Simulation summary

Q: What does r2SCAN give for Hg1 Mg1 Te2 (I-42d, no. 122)?
A: The ΔE_f is -0.6 eV per atom.

Task: estimate the r2SCAN result for Mn1 O4 Sr2 (I4/mmm, no. 139).
Answer: ΔE_f -2.8 eV per atom

Q: What does r²SCAN+rVV10 give for As3 K1 Sn3 (Pnma, no. 62)?
A: The ΔE_f is -0.3 eV per atom.

Task: estimate the r2SCAN result for SrLaSn6 (R-3m).
Answer: ΔE_f -0.5 eV per atom

Task: estimate the r2SCAN result for As4 Cd3 Ge1 K2 (P-3m1, no. 164).
Answer: ΔE_f -0.4 eV per atom

Task: estimate the r²SCAN+rVV10 result for As2 K1 Pd2 (I4/mmm, no. 139).
Answer: ΔE_f -0.4 eV per atom

Task: estimate the r2SCAN result for spinel CdSc2Se4.
Answer: ΔE_f -1.6 eV per atom

Task: estimate the r²SCAN+rVV10 result for Ag2 Se4 Si1 Sr1 (I222, no. 23).
Answer: ΔE_f -0.9 eV per atom

Q: What does r2SCAN give for Pd3 Sb4 Sr2 (I4/mmm, no. 139)?
A: The ΔE_f is -0.8 eV per atom.

Q: What does r2SCAN give for Hg3 Pb4 (I4/mmm, no. 139)?
A: The ΔE_f is 0.0 eV per atom.

Q: What does r²SCAN+rVV10 give for Ga2 In1 P3 (Imm2, no. 44)?
A: The ΔE_f is -0.4 eV per atom.

Task: estimate the r2SCAN result for eulytine-type Bi4Ge3O12.
Answer: ΔE_f -1.6 eV per atom

Q: What does r²SCAN+rVV10 give for In2Bi (P63/mmc)?
A: The ΔE_f is 0.0 eV per atom.

Task: estimate the r²SCAN+rVV10 result for Ca3Ga2O6 (I4/mmm).
Answer: ΔE_f -2.7 eV per atom

Task: estimate the r2SCAN result for Ba4SrO5 (R-3m).
Answer: ΔE_f -2.8 eV per atom

Task: estimate the HSE06+D3 result for Ge1 In2 S1 (I-42d, no. 122).
Answer: ΔE_f -0.3 eV per atom

Q: What does r2SCAN give for B4 Ga3 Gd1 O12 (R32, no. 155)?
A: The ΔE_f is -2.6 eV per atom.

Task: estimate the r²SCAN+D4 result for Al1 Ge1 Te3 (P-31m, no. 162).
Answer: ΔE_f -0.3 eV per atom

Task: estimate the r2SCAN result for Al1 Fe6 Ga2 (C2/m, no. 12).
Answer: ΔE_f -0.1 eV per atom

Q: What does r²SCAN+U give for Cu1 Li4 Ni3 O16 P4 (Pm, no. 6)?
A: The ΔE_f is -2.2 eV per atom.

Task: estimate the r²SCANh result for MgZrO3 (R-3).
Answer: ΔE_f -3.4 eV per atom

Q: What does r2SCAN give for Ba1 Cu9 Ge4 (I4/mcm, no. 140)?
A: The ΔE_f is -0.2 eV per atom.

Q: What does r2SCAN give for Ag3 P1 S4 (Pmn21, no. 31)?
A: The ΔE_f is -0.3 eV per atom.

Task: estimate the r2SCAN result for O1 Ti1 (P-62m, no. 189).
Answer: ΔE_f -2.8 eV per atom
When O1 Ti1 (phase not stated) is measured, the formation enthalpy is -518 kJ/mol (298 K).